Simulation summary

Within HSE06, a Gd substitutional on Sr in cubic strontium titanate [Pm-3m, cubic] (1 out of 8) (remark: doubtful: differences from other cells or methods may come from unequal k-meshes, smearings or other settings) is found to have a total magnetization of the cell of 6 Bohr magnetons.
Cl substituting for O (next to 1 Cu and 2 Mo) in CuMoO4-III [P-1] (12.5% Cl) was studied in vdW-DF-cx (remark: not the ground state), where its total magnetization of the cell equals 1 Bohr magnetons and its largest local spin magnetic moment μ_spin equals 0.399 Bohr magnetons.
Within HSE06, an Y substitutional on Ca in rubidium calcium hydride [Pm-3m, cubic] (25% Y doping) (remark: doubtful) is found to have a total magnetization of the cell of 0.250 Bohr magnetons and a largest local spin magnetic moment μ_spin of 0.042 Bohr magnetons.
A neutral vacancy on the Sb sublattice (next to 8 Cs and 3 Rb) in ordered Cs2Rb0.5K0.5Sb [P-6m2, hexagonal] (32-atom supercell) was studied in r2SCAN (remark: doubtful: the moment doesn't fit the electron count, so bands are partly filled on this k-mesh), where its total magnetization of the cell equals 0.750 Bohr magnetons and its largest local spin magnetic moment μ_spin equals 0.011 Bohr magnetons.
A Rh substitutional on Zn in zinc telluride [F-43m, cubic] (1 out of 16) was studied in r²SCAN+rVV10, where its total magnetization of the cell equals 3 Bohr magnetons and its largest local spin magnetic moment μ_spin equals 1.526 Bohr magnetons.
Within PBEsol+SOC, a Fe substitutional on In in 3R-silver indium oxide (14.3% Fe doping) is found to have a total magnetization of the cell of 1.076 Bohr magnetons, a largest local spin magnetic moment μ_spin of 1.076 Bohr magnetons and a maximum absolute local orbital moment of 0.466 Bohr magnetons.
Within r²SCAN+rVV10, a Hf substitutional on Bi in ScBiSb2Te6 [R3m, rhombohedral] (1 out of 4) is found to have a total magnetization of the cell of 0.990 Bohr magnetons and a largest local spin magnetic moment μ_spin of 0.317 Bohr magnetons.
O substituting for Cl in cubic perovskite TlMnCl3 [Pm-3m] (1 in 18) was studied in r2SCAN, where its total magnetization of the cell equals 1 Bohr magnetons and its largest local spin magnetic moment μ_spin equals 4.454 Bohr magnetons.
A Te substitutional on Br (next to 2 Be) in CsBeBr3 [Cmc21, orthorhombic] (1 out of 18) was studied in SCAN, where its total magnetization of the cell equals 1 Bohr magnetons and its largest local spin magnetic moment μ_spin equals 0.446 Bohr magnetons.
Within PBEsol, a neutral vacancy on the O sublattice (4-fold site) in RbAmCO5 [P63/mmc, hexagonal] (48-atom supercell) is found to have a total magnetization of the cell of 26 Bohr magnetons.
Within LDA, a Bi substitutional on Ti in ilmenite-type magnesium titanate (1 out of 8) is found to have a total magnetization of the cell of 0.994 Bohr magnetons and a largest local spin magnetic moment μ_spin of 0.169 Bohr magnetons.
A Co substitutional on Al in chalcopyrite silver aluminum selenide (25% Co doping) was studied in WC (remark: doubtful: the moment doesn't fit the electron count, so bands are partly filled on this k-mesh), where its total magnetization of the cell equals 2.693 Bohr magnetons and its largest local spin magnetic moment μ_spin equals 1.968 Bohr magnetons.